Within DFT (r2SCAN), Bi4ZnO9 in P2/c is found to have a shear modulus μ of 37.9 GPa, a modulus of elasticity of 99.3 GPa, a Poisson's coefficient ν of 0.31, a ρ of 8.61 g cm⁻³, a bulk modulus of 83.8 GPa and a universal anisotropy index A^U of 0.22. Within r²SCAN+U, Co1 Nb3 O24 P6 in P1 is found to have an average Co Bader charge of 1.97 e, an average Nb Bader charge of 3.04 e, an average P Bader charge of 3.91 e and an average O Bader charge of -1.44 e. Within r²SCAN+rVV10, F2 I2 O6 S2 in P2$_{1}$2$_{1}$2$_{1}$ is found to have a density-of-states mass of conduction electrons of 7.5 mₑ, a conduction band effective density of states N$_{c}$ at room temperature of 5.1e+20 cm⁻³, a gap to the next-higher conduction band of 0.00 eV, a hole eff. mass of 12 mₑ, a density-of-states mass m$_{d}$* for holes of 12 mₑ and a valence-band effective DOS at room temperature of 1.1e+21 cm⁻³. Within r²SCAN+rVV10, UTeCl9 in P-1 is found to have a U 6d PDOS per atom integrated over occupied states of 2.5, a U 5f PDOS per atom integrated over occupied states of 2.7, an occupied U 5f band center relative to the valence band maximum of -1.23 eV, a Te 5s PDOS per atom integrated over occupied states of 1.9, an occupied Te 5s band center relative to the valence band maximum of -11.64 eV and a Te 5p PDOS per atom integrated over occupied states of 2.6.